Simulation summary

KAu3Sn3(010) slab (Pmmn, #59), 11.5 Å film by optB86b-vdW => vacuum work function 4.2 eV
Hf4Zr2GaSb2 (Amm2) by PET-MAD-S 1.6 (machine-learned potential) => shear modulus (VRH average) 50.80 GPa, E_VRH 131.9 GPa, highest zone-center phonon frequency of the computed cell 259.7 cm-1, mixing enthalpy with respect to P-62m Hf6GaSb2 and P-62m Zr6GaSb2 -30.09 meV per atom, Poisson's ratio (Voigt–Reuss–Hill average) 0.298, longitudinal acoustic velocity (polycrystalline average) 4.125 km s⁻¹
NaScTiSnO6 (R3, #146) by DSH => calculated band-gap energy 6.3 eV
SnPb3Se2Te2 (Imm2, #44) by DFT (PBEsol) => 589 nm reflectivity 69.17 %, refractive index at 589 nm 5.167, Im(ñ) at 589 nm 5.387, refractive index at 193 nm 1.409, Im(ñ) at 193 nm 1.746
Co6Cu2AgAl6 (Fmmm) by DFT (PBEsol) => V/N 12 Å³/atom
CuAl7 (Fm-3m) by rev-vdW-DF2 => electronic DOS in a window of about ±0.4 eV centered on the Fermi energy 0.358 states/eV per atom
Pd2B (Pnnm, #58), Al_Pd center, 1 in 16 by AM05 => electronic DOS in a window of about ±0.4 eV centered on the Fermi energy 0.246 states/eV per atom
YScIn2N4(010) slab (P2_1/m, #11), 8.3 Å film by DFT-LDA => IP 4.3 eV
Bi3SeS3(010) slab (P2_1/m, #11), 9.6 Å film by mBEEF => vacuum work function 4.3 eV
MgBeSi2P4 (I-4, #82), Sb_Si center (site 2 of 2), 1 in 10 by MACE-MPA-0 (machine-learned potential) => energy of substitution 1.0 eV
Hf6GaBi2 (P-62m, #189), neutral V_Hf center (11-fold site), 27-atom cell by rev-vdW-DF2 => electronic DOS in a window of about ±0.4 eV centered on the Fermi energy 0.573 states/eV per atom
BaAs2O6 (C2/c), P substituting for As (6-fold site), 1 in 8 by MACE-MPA-0+D3(BJ) (machine-learned potential) => energy of substitution -2.1 eV